First-principles data

Calculations on B2TeF6 in C2, No. 5 with DFT-HSE06 yield a computed direct band gap of 2.13 eV.

Calculations on the (10-11) surface of Ga5Rh3GeO14 in R3 with DFT-r2SCAN (remark: may be polar) yield a surface formation energy of 1.4 J/m^2.

Calculations on Ni6ZnGa5 in P-6m2, No. 187 with DFT-r2SCAN yield a rigidity modulus of 74 GPa and a Young's modulus of 189 GPa.

Calculations on the (011) surface plane of CsRbSn2P2 in Pmc2_1, No. 26 with DFT-r2SCAN yield a surface formation energy of 0.2 J/m^2.

Calculations on LiSc2Ti2N5 in P-1, No. 2 with DFT-HSE06 yield a ΔHf of -1.7 eV/atom.

With DFT-r2SCAN, we obtain for the (201) surface plane of ZrPd6Zn in P4/mmm, No. 123 a work function Φ of 4.5 eV.

With DFT-r2SCAN, we obtain for Ba3Ge2S2 in P2/c, No. 13 a net spin moment of 0.0 Bohr magnetons per atom.

Calculations on the (201) surface plane of B20 iron germanide with DFT-r2SCAN yield a surface formation energy of 1.1 J/m^2.

Calculations on YCu2ScTeSe3 in P6_3mc, No. 186 with DFT-HSE06 yield a ΔHf of -1.3 eV/atom.

Calculations on Sr2BiI in R-3m with HSE06 with spin-orbit coupling where it matters, averaged at 300 K, over all directions yield an average hole effective mass (HSE06) of 0.40 m0.

Calculations on Sc4CO3 in I4/mmm, No. 139 with DFT-r2SCAN yield a V/N of 11 Å^3/atom.

With r²SCAN+rVV10, we obtain for As2S9 in R32, No. 155 a net spin moment of 0.0 Bohr magnetons per atom.

Calculations on Cu2InGaS4 in I-4, No. 82 with r²SCAN+rVV10 yield a net spin moment of 0.0 Bohr magnetons per atom.

Calculations on Mg3Sc2O6 in C2/m, No. 12 with DFT-HSE06 yield a net spin moment of 0.0 Bohr magnetons per atom.

With r²SCAN+rVV10, we obtain for KB2C4N in P-1, No. 2 a volumetric mass density of 1.97 g/cc, an energy relative to competing phases of 40 meV per atom and a cohesive energy per atom of 6.58 eV/atom.

With r²SCAN+rVV10, we obtain for ordered Pd2In0.5Al0.5 in P4/nmm, No. 129 a V/N of 15 Å^3/atom.

Calculations on the (10-14) surface of LuYCu2O4 in R-3m (against: GaAs) with band alignment (HSE06, as a correction to r²SCAN+rVV10) yield a conduction-band discontinuity with respect to GaAs (HSE06 hybrid functional, lowest-energy surface) of 2.49 eV, a hole barrier height Φh from GaAs (HSE06, most stable facet) of 0.05 eV and a lower of the HSE06 electron and hole injection barriers from GaAs of 0.05 eV.

Calculations on Ni5PdAl2 in P4/mmm, No. 123 with DFT-r2SCAN yield a V/N of 12 Å^3/atom.

Calculations on V2Si4O13 in C2, No. 5 with r²SCAN+U yield a ΔHf of -2.8 eV/atom.

With DFT-r2SCAN, we obtain for CaGa2N2 in R-3m a ΔHf of -0.8 eV/atom.

With DFT-r2SCAN, we obtain for Y2HfO5 in P-1, No. 2 (remark: without LO-TO splitting) a highest optical phonon frequency at Γ of 704 cm⁻¹.

With HSE06, as a correction to r²SCAN+rVV10, we obtain for the (10-10) surface of Zn(OH)Cl in P63mc a HSE06 ionization potential of 8.27 eV and an EA (HSE06, most stable surface) of 3.82 eV.

Calculations on ReGe2 in C2/m, No. 12 with DFT (LDA) yield a volumetric mass density of 11.80 g/cc, an energy relative to competing phases of 12 meV per atom and a D(EF) of 0.38 per eV per atom.

With DFT-r2SCAN, we obtain for vanadium(II) fluoride in Pnma, No. 62 a rigidity modulus of 23 GPa and a Young's modulus of 59 GPa.

With r²SCAN+rVV10, we obtain for Cs2Mg25H52 in P1, No. 1 a bulk elastic modulus of 37 GPa.

Calculations on LiHg2InTe4 in I-42m with DFT-HSE06 yield a computed direct band gap of 1.20 eV and a computed band gap with SOC of 0.90 eV.

Calculations on CuVMo3S8 in Pnma, No. 62 with r²SCAN, on the structure from r²SCAN yield an ion-clamped dielectric constant from the r2SCAN meta-GGA of 13.05.

With DFT-r2SCAN, we obtain for V3Au in P4/nmm, No. 129 a volumetric mass density of 9.95 g/cc, a cohesive energy per atom of 4.44 eV/atom and a D(EF) of 0.875 per eV per atom.

Calculations on BaGeF6 in R-3m with evGW0 from r²SCAN yield an evGW0 direct band gap of 11.71 eV.

With DFT-r2SCAN, we obtain for the neutral Ag vacancy in Na2Tl5Ag3Mg2Hg2S14 in P2_1, No. 4 (silver-rich environment) an E_f of 1.5 eV.

Calculations on Ca2FeAlO5 in P21/m with r²SCAN+U yield a bulk elastic modulus of 146 GPa.

With RPBE, we obtain for the (010) surface plane of Mn3Co4Ge6 in Cmm2, No. 35 a surface formation energy of 1.3 J/m^2.